Q: What does DFT (PBEsol) give for the complex formed by an In vacancy defect and In-site Zr in bixbyite indium oxide (in the lowest-lying minimum on its diffusion path) (remark: a rival form or path lies close; not checked against measurements)?
A: The relaxation volume (charge state -2, electron reservoir at the VBM) is 3.8 Å^3 and the relaxation volume for q = -2, E<sub>F</sub> at the CBM is -6.8 Å^3.

Q: What does HSEsol give for an oxygen–indium divacancy in IGZO (P2/m) (cation-ordered structure, lowest-energy configuration for each charge state) (remark: not checked against measurements)?
A: The relaxation volume in charge state 0 is 3.5 Å^3.

Task: estimate the RPBE result for a substitutional Au impurity in alpha-titanium (remark: the same calculation in PBEsol missed its lab check).
Answer: V<sub>rel</sub> -1.3 Å^3, slope of the defect formation energy versus biaxial strain in the (001) plane (tensile positive) 32 meV/% and formation energy change per unit tensile strain under [100] uniaxial stress 10 meV/%

Task: estimate the r2SCAN meta-GGA result for Hf-site Ca in baddeleyite-type hafnium oxide (lowest-energy structure taken separately for each charge) (remark: not checked against measurements).
Answer: relaxation volume (charge state -2, electron reservoir at the VBM) 9.7 Å^3, relaxation volume for q = -2, E<sub>F</sub> at the CBM 8.0 Å^3, ∂E^f/∂ε<sub>biax</sub>, (001) plane, tensile ε > 0, q = -2, E<sub>F</sub> = VBM -206 meV/% and strain sensitivity of the charged-state formation energy at the VBM, q = -2, uniaxial tensile stress along [100], signed per unit tensile strain -129 meV/%

Q: What does DD-r2SCAN give for Si-site Cr in alpha-quartz silica (P3<sub>2</sub>21) (lowest-energy structure taken separately for each charge) (remark: not checked against measurements)?
A: The relaxation volume (charge state +1, electron reservoir at the VBM) is -1.6 Å^3 and the relaxation volume for q = +1, E<sub>F</sub> at the CBM is 19.1 Å^3.

Q: What does r2SCAN meta-GGA give for a substitutional Sb impurity in ruthenium (P6<sub>3</sub>/mmc)?
A: The Ω<sub>rel</sub> (supercell size: 216 sites) is 6.3 Å^3, the shortest defect–Ru distance is 2.71 Å and the Bader charge on the Sb point-defect atom is 0.42 e.

Q: What does HSEsol give for As on Si's site next to a vacancy of Si in diamond cubic Si (Fd-3m) (in its lowest form at each charge)?
A: The relaxation volume in charge state 0 is -16.9 Å^3, the minimum dE_f/dε over defect orientations for biaxial tensile strain in the (001) plane, charge state 0 is 74 meV/%, the maximum dE_f/dε over defect orientations for biaxial tensile strain in the (001) plane, charge state 0 is 245 meV/%, the rate of change of the formation energy with uniaxial-stress tensile strain along [110], q = 0, lowest value over orientations is 4 meV/% and the strain sensitivity of the defect formation energy under [110] uniaxial tensile stress, signed maximum over orientations (q = 0) is 224 meV/%.

Q: What does DD-r2SCAN give for an O vacancy defect in theta-alumina (lowest-energy structure taken separately for each charge) (remark: not checked against measurements)?
A: The relaxation volume in charge state 0 is -1.8 Å^3, the biaxial strain coefficient of the formation energy, (001) plane, tensile strain positive, charge state q = 0 is 60 meV/% and the dE_f/dε (uniaxial stress ∥ [100], tensile ε > 0, q = 0) is -14 meV/%.